Simulation summary

Fe$_{3}$Co(1 1 2) (#123) was studied in r²SCAN, where its surface energy σ equals 2.8 J/m^2.